DFT results

orthorhombic Mg3PdAu [Cmcm], (010) facet, thickness t = 7.9 Å
functional: GGA-PBEsol
electron work function: 3.28 eV

monoclinic HfZr3O8 [Cm], neutral oxygen vacancy (site 5 of 8), supercell of 36 atoms
functional: HSE
calculated largest energy gap near the Fermi level: 3.731 eV
calculated ε(lowest unoccupied) − ε(highest occupied): 1.926 eV

tetragonal VAu8 [I4/mmm], (001) facet, thickness t = 4.0 Å
functional: r²SCAN
remark: not the ground state
net magnetization: 0.33 Bohr magnetons per atom

orthorhombic Ca2IrPt3Al4 [C222], silicon atom occupying an aluminum lattice site (site 1 of 3), 1 out of 12
functional: GGA-PBEsol
average DOS within approximately ±0.4 eV of the Fermi level: 0.424 states/eV per atom

trigonal AuSnBi [P3m1], (11-20) facet, thickness t = 4.2 Å
functional: HSE
remark: doubtful: it includes the strain energy of another functional's geometry
γ_surf: 0.49 J/m^2

trigonal Cd2Zn4S3Te3 [P3m1], neutral tellurium vacancy (site 3 of 3), supercell of 48 atoms
functional: r²SCAN
mean radial displacement of the defect's first coordination shell (positive outward): -0.300 Å
displacement d_max of the most displaced host atom: 0.551 Å

trigonal Ti5Co7 [P-3m1], (10-10) facet, thickness t = 8.2 Å
functional: GGA-PBEsol
net magnetization: 0.10 Bohr magnetons per atom

monoclinic Ga2PAs [P2_1/m], (010) facet, thickness t = 9.8 Å
functional: r²SCAN
ionization potential (IP): 5.16 eV

ZrAg4, (110) film, about 14 Å thick ({210} on the underlying cubic axes)
functional: HSE
electron work function: 4.40 eV

Pt4AgZn5 [P4/mmm], (110) surface, 8.0 Å film
functional: r2SCAN+SOC
average DOS within approximately ±0.2 eV of the Fermi level: 0.380 states/eV per atom

α-SrSiO3 [C2/c], Mn substituting for Si (site 2 of 2), 1 in 6
functional: PBEsol+U
calculated ε(lowest unoccupied) − ε(highest occupied): 1.234 eV

hexagonal Pd6Ge2S [P-62m], manganese atom occupying a palladium lattice site (4-fold site), 16.7% Mn-doped
functional: PBEsol+DMFT
largest screened d-shell local moment in the paramagnetic phase: 2.254 Bohr magnetons
maximum instantaneous local moment of a d shell: 2.787 Bohr magnetons

NiAs-type IrSb, (11-20) facet, thickness t = 6.0 Å
functional: r²SCAN
avg. NN distance rNN: 2.624 Å
height difference between the highest and lowest nuclei in the film: 4.029 Å
smallest interatomic separation: 2.588 Å

monoclinic InGaPSb [Cm], (010) facet, thickness t = 4.2 Å
functional: HSE
calculated band gap: 2.10 eV

Mg10LaPd2 [P-1], neutral Mg vacancy (8-fold site), 26-atom cell
functional: r²SCAN
average DOS within approximately ±0.4 eV of the Fermi level: 0.477 states/eV per atom

tetragonal Be12Pd [I4/mmm], neutral palladium vacancy, supercell of 52 atoms
functional: r²SCAN
mean radial displacement of the defect's first coordination shell (positive outward): -0.009 Å
displacement d_max of the most displaced host atom: 0.043 Å

c-BP, (110) facet, thickness t = 19.2 Å
functional: r²SCAN
γ_surf: 2.10 J/m^2

trigonal Pt5S4Se6 [P-3m1], neutral sulfur interstitial, 45-atom cell, μi = μi(pure element)
functional: optB88-vdW
remark: doubtful: it includes the strain energy of another functional's geometry
defect formation enthalpy ΔHf: 1.48 eV

FeSN [Pmn21]
functional: GGA-PBEsol
average DOS within approximately ±0.4 eV of the Fermi level: 0.360 states/eV per atom
spin polarization near the Fermi level: -17.53 %
isotropic shear modulus μ (Hill approximation): 171.5 GPa
E_Hill: 414.1 GPa
highest zone-center phonon frequency of the computed cell: 711.6 cm^-1
largest atomic spin magnetic moment: 0.726 Bohr magnetons

rhombohedral B7P2As3Sb2 [R3m], nickel atom occupying a boron lattice site (next to 1 As and 3 P), 1 out of 28
functional: GGA-PBEsol
substitution energy E_sub: 0.82 eV

hexagonal Ta2PdAl3 [P6_3/mmc]
functional: r²SCAN
a-axis lattice constant: 5.174 Å
c lattice constant: 7.962 Å
mass density: 9.881 g/cm3
avg. NN distance rNN: 2.627 Å
smallest interatomic separation: 2.512 Å

monoclinic In3Al2P4As [C2]
functional: r²SCAN
a-axis lattice constant: 12.87 Å
lattice parameter b: 5.768 Å
c lattice constant: 9.086 Å
mass density: 4.148 g/cm3
avg. NN distance rNN: 2.432 Å
β (conventional cell): 134.9 degrees

tetragonal Ti5AlPb2 [I4/mcm], (101) facet, thickness t = 4.6 Å
functional: HISS
remark: doubtful: it includes the strain energy of another functional's geometry
γ_surf: 1.57 J/m^2

Sc3RhPd2Ga3 [P-62m], (10-10) surface, 12.6 Å film
functional: GGA-PBEsol
calculated band gap: 0.00 eV